Computed values

formula  symmetry  system  theory  average nearest-neighbor distance around Pb (CN = 6) [Å]
CaPbCu4O6  Pmm2  1 + 1 superlattice  DFT-r2SCAN  2.586